First-principles data

Formula & Space group & Method & Result \\
\hline
InBaN & C2/m, No. 12 & r²SCAN+rVV10 & N 2p PDOS per atom integrated over occupied states 3.6; centroid of the occupied N 2p PDOS (EF = 0) -6.03 eV \\
W2O13P3 & P-1, No. 2 & r²SCAN+U & W 5d PDOS per atom integrated over occupied states 3.2; occupied W 5d band center relative to the valence band maximum -5.57 eV; P 3p PDOS per atom integrated over occupied states 1.0; occupied P 3p band center relative to the valence band maximum -7.30 eV; O 2p PDOS per atom integrated over occupied states 4.9; occupied O 2p band center relative to the valence band maximum -4.75 eV \\
MnCrTa4 & P4/mmm, No. 123 & r²SCAN & Ta 5d PDOS per atom integrated over occupied states 4.0; centroid of the occupied Ta 5d PDOS (EF = 0) -2.19 eV; Cr 3d PDOS per atom integrated over occupied states 5.3; centroid of the occupied Cr 3d PDOS (EF = 0) -1.40 eV; Mn 3d PDOS per atom integrated over occupied states 6.0; centroid of the occupied Mn 3d PDOS (EF = 0) -1.76 eV \\
Zn7Ag6 & R-3m, No. 166 & r²SCAN & Ag 4d PDOS per atom integrated over occupied states 9.9; centroid of the occupied Ag 4d PDOS (EF = 0) -5.03 eV; Zn 3d PDOS per atom integrated over occupied states 10; centroid of the occupied Zn 3d PDOS (EF = 0) -7.88 eV \\